First-principles data

[DFT-PBE] Li₄C₂PN₃ in Amm2 (remark: doubtful: it includes the strain energy of another functional's geometry): ΔH_f = -0.48 eV atom⁻¹
[DFT-PBE] YRbS₂ in R3̄m, neutral rubidium vacancy, 28-atom cell, from the pure elements (remark: doubtful): energy of formation = 2.98 eV
[DFT-PBE] t-HfO₂(100) slab, 21.6 Å film: ionization energy = 5.78 eV
[DFT-PBE] Sn₂S₃Te(110) slab in Imm2, 10.9 Å film: ionization energy = 5.53 eV
[DFT-PBE] NbSiC2 in P3m1 (remark: doubtful: the average over energy may be far from the value at the Fermi level itself, and can even change the other way): density of states within about 0.4 eV of the Fermi energy = 0.245 states/eV per atom
[DFT-PBEsol] AlGa₃InP₅ in R3m: ΔH_f = -0.37 eV atom⁻¹
[r2SCAN+rVV10] Co3Ge2 in P-6m2, (11-20) surface, 7.8 Å film: net magnetization = 0.70 Bohr magnetons per atom
[DFT-r2SCAN] Al₆Cu₃IrRu₄ in Amm2, tin at the aluminum position (site 2 of 6), 16.7% Sn: density of states within about 0.4 eV of the Fermi energy = 0.487 states/eV per atom